DFT results

binary-encounter-Bethe (BEB) theory on Hartree-Fock orbitals with an ωB97M-V threshold gives gaseous TeEt2 (name: diethyltellurium) (remark: not checked against measurements) a total electron-impact ionization cross section Q_ion(50 eV) of 16.2 Å², a total electron-impact ionization cross section Q_ion(70 eV) of 16.6 Å², a total electron-impact ionization cross section Q_ion(100 eV) of 15.7 Å², a total electron-impact ionization cross section Q_ion(200 eV) of 11.9 Å², a total electron-impact ionization cross section Q_ion(500 eV) of 6.78 Å² and a total electron-impact ionization cross section Q_ion(1000 eV) of 4.06 Å². PBEsol ΔSCF on r2SCAN+rVV10 geometries gives a surface Zn atom (bonded to 3 F and O, and to Cl of the adsorbate; 1.4 Å below the adsorbate-free surface's top heavy atom; Zn-F 1.94 to 2.03 Å, Zn-O 2.09 Å, Zn-adsorbate Cl 2.45 Å) beside reacted HfCl4 (split into Cl3Hf (on F, O and Zn) and Cl (on Zn)) on fluorinated wurtzite ZnO(10-10), with 11.9 F per nm² (adsorbed at an areal density of 0.75/nm²) (remark: its lab check passed, but had no case like this; the surface is metastable, as it has a lower form; other products may be lower) a XPS chemical shift of Zn 2p3/2 from the substrate component of 0.35 eV. optB88-vdW//rev-vdW-DF2 gives the reaction NbI5(g) + 17/3 SiH4(g) → NbSi2(s) + 2/3 SiHI3(g) + 3 SiH3I(g) + 13/2 H2(g) (remark: this method missed its lab check, putting depositions too far uphill) a reaction energy without zero-point or thermal corrections of -1.38 eV, a reaction Gibbs energy at 200 °C with all gaseous species at partial pressures of 1 bar of -3.44 eV, a reaction Gibbs energy at 300 °C with all gaseous species at partial pressures of 1 bar of -3.83 eV and a reaction Gibbs energy at 400 °C with all gaseous species at partial pressures of 1 bar of -4.23 eV. ωB97M-V//ωB97X-D3(BJ) gives gaseous BiBr2 (name: bismuth dibromide) a Bi 6p character of the orbital vacated on vertical ionization of 77 %, a Br 4p character of the orbital vacated on vertical ionization of 20 % and a r_rms of the orbital vacated on vertical ionisation of 2.0 angstrom. PBE0-D3(BJ) gives the gas-phase reaction PMe3 + HF → PMe2F + CH4 a heat of reaction at 298 K (ΔH, negative if exothermic) of -57.3 kJ/mol and a reaction entropy change at 298 K, 1 bar of 10 J/(mol K). DFT (r2SCAN) gives an O atom (bonded to 3 Ga; 3.12 Å from the defect) at an O vacancy holding one H (charge +1; as H on metal; the missing O was bonded to 3 Ga; nearest metals Ga at 1.8 Å, Ga at 2.0 Å, Ga at 2.9 Å, Ga at 3.0 Å and Ga at 3.4 Å) in amorphous Ga2O3 (remark: such values missed their lab check; a learned potential made the glass) a ¹⁷O C_Q of 6.25 MHz and a quadrupolar asymmetry parameter ηQ of 0.38. a collision-limit estimate on CCSD(T)//PBE0-D3(BJ) gives the gas-phase reaction GeMe2(OMe)2 → GeMe2(OMe) + OMe (remark: not checked against measurements) a log10 of the upper-bound first-order rate constant (s⁻¹) in the high-pressure limit at 200 °C of -25.2, a log10 of the upper-bound first-order rate constant (s⁻¹) in the high-pressure limit at 300 °C of -17.4 and a log10 of the upper-bound first-order rate constant (s⁻¹) in the high-pressure limit at 400 °C of -11.9. DFT (LDA) predicts that rock salt AlN with Ga on 33.3% of the cation sites (stress-free, one quasi-random Al32Ga16N48 cell) (remark: the same calculation in r2SCAN+rVV10 missed its lab check) has an energy relative to the wurtzite phase of 462.0 meV per formula unit. rev-vdW-DF2 gives an ordered monolayer of the sulfonic acid C4H10O3S (R-SO3H → RSO3* + H*, R = butyl, H* on a surface anion) on bare (101) surface of anatase TiO₂ (3.45 molecules/nm², 2 per cell) a count of tail torsion angles in the gauche state of 0 per cell, an average number of bonds formed with the substrate of 1.5 per molecule and an average length of the bonds between the molecule's oxygen and surface titanium of 2.06 angstrom. ωB97M-V//ωB97X-D3(BJ) gives the gas-phase dissociative ionization e⁻ + InH(OMe) → InH + OCH3⁺ (rearranged) + 2 e⁻ (remark: not checked against measurements) a 0 K thermochemical limit for the reaction of 8.93 eV. PBEsol (partly with r2SCAN force constants) + T-matrix and Boltzmann transport predicts that substitutional N in Si (silicon) (charge state -1, off-center N, free-carrier scattering neglected, defect concentration 1×10²⁰ cm⁻³, 300 K, RTA) (remark: the same calculation in r2SCAN missed its lab check on dopants that give free carriers; from a small supercell, whose images affect the defect strongly; sensitive to a small gap between the defect's levels) has a frequency below which phonons carry 50% of the heat of 1.3 THz and a mean free path below which phonons carry 50% of the heat of 1200 nm. harmonic transition-state theory on rev-vdW-DF2 gives the breakup of surface-bound CH₃CNCH₃ into an adsorbed CH₃NCCH₂ fragment and one hydrogen adatom on the scandium/silicon-terminated (010) face of ScSi (c the shortest axis, b the longest) (remark: this method missed its lab check on barriers) a log10 of the reverse rate constant in s⁻¹ at 300 °C, per site at unit coverages of 3.8. ωB97M-V/SMD//B3LYP-D4 predicts that Si–C bond cleavage by aqueous F⁻ in the low-k organosilicate cluster model SiF₃-CH₃ (4 extra explicit H2O, [etchant] = 1 M, associative pathway) (remark: this method missed its lab check; no saddle was found, so a constrained structure stands in for it) has an electronic energy of the Si–F bond-forming first transition state with respect to the separated reactants of -22.3 kJ/mol. r2SCAN-D4//ωB97X-D3(BJ) gives gaseous GaMe2(OAc) (name: (acetato)dimethylgallium) (remark: not checked against measurements) an ionization energy without geometry relaxation of 9.57 eV and an adiabatic IE of 8.72 eV. optB88-vdW on rev-vdW-DF2 geometries predicts that an ordered monolayer of the phosphonic acid C4H11O3P (R-PO(OH)2 → RPO3* + H2, R = butyl) on bare (111)-oriented copper surface (remark: this kind of calculation missed its lab check; at one density or more, includes a rearrangement of the surface; at one density or more, without spin, though the layer may be magnetic) has a grafting density giving the lowest per-molecule energy (of 3.64, 4.55 and 5.21) of 4.55 molecules/nm². r2SCAN+rVV10//rev-vdW-DF2 gives CCN* dissociation to C2* + N* on the (110) face of the γ phase of TiAl, Al-terminated (remark: not checked against measurements; the slab's lower magnetic state isn't used) a reaction energy at infinite separation of the adsorbed species of -0.87 eV. hybrid DFT (HSE06) gives a Ge atom (bonded to 2 Si at 2.38 Å and 2 Ge at 2.41 to 2.42 Å; 9.0 Å into the Si0.5Ge0.5 from the interface) in a stack of SiO2 on Si0.5Ge0.5(001) strained to Si (remark: one small model of the interface; the alloy is an ordered stand-in) an IAO atomic charge of germanium in the electronic ground state of -0.05 e. r2SCAN+rVV10 predicts that rock salt AlN with Ge on 12.5% of the cation sites and compensating vacancies on 4.17% of the cation sites (stress-free, one quasi-random Al40Ge6N48 cell) has an average Bader charge of Al of 2.54 e, an average Bader charge of Ge of 2.20 e and an average Bader charge of N of -2.39 e. harmonic transition-state theory on rev-vdW-DF2 gives the surface reaction Ni(CH₃C(O)CHC(CH₂)O)(acac)(ads) → Ni(acac)(ads) + CH₃C(O)CHC(CH₂)O(ads) on the Ni/Si termination of NiSi(111) (acac: acetylacetonate) (remark: this method missed its lab check on barriers; the surface itself rearranges; close to its periodic image, so may depend on the cell's size; the barrier may be too low, as DFT didn't follow the whole path) a log10 of the reverse rate constant in s⁻¹ at 300 °C, per site at unit coverages of -1.1. rev-vdW-DF2//r2SCAN+rVV10 gives the reaction [C4H9O3P]H* + Ru(EtCp)2 → [C4H9O3P]Ru(EtCp)* + EtCpH (Ru(EtCp)2 = bis(ethylcyclopentadienyl)ruthenium) at a full inhibitor layer of butylphosphonic acid (bound by BuPO3H2 → PC4H10O3* + ½ H2; 5.6 per nm²) on pristine TiN(100) (A = 1.78 nm² per cell) (remark: not checked against measurements; from a constrained structure, not a true saddle) an energy of the transition state with respect to the separated reactants of 9.11 eV. DFT (r2SCAN) gives silver at the (112̄1)[11̄00] symmetric tilt grain boundary in hcp ruthenium (A = 0.84 nm² per solute) (remark: not checked against measurements; the host has moments that may be an artifact) a surface segregation energy from a substitutional site in bulk Ru, solute at its most stable site on either fracture surface (negative if bound) of -2.49 eV. ωB97X-D3(BJ) predicts that gaseous SiOBr⁺ (singlet, cation of: bromooxosilicon) has a zero-point energy EZP of 0.139 eV. scalar-relativistic r2SCAN predicts that an isolated He⁰–Au⁰ atom pair (lowest state found, positive when the dipole vector (− to +) points toward Au) has a dipole moment μ at an interatomic distance of 2.4 Å of -0.54 D, a dipole moment μ at an interatomic distance of 2.6 Å of -0.36 D and a dipole moment μ at an interatomic distance of 2.8 Å of -0.23 D. r2SCAN-D4//ωB97X-D3(BJ) gives gaseous Ni(NMe2)⁺ (triplet, cation of: (dimethylamido)nickel) (remark: the singlet is spin-contaminated, so the true gap is probably about twice this) a triplet-to-singlet electronic energy change of 0.20 eV.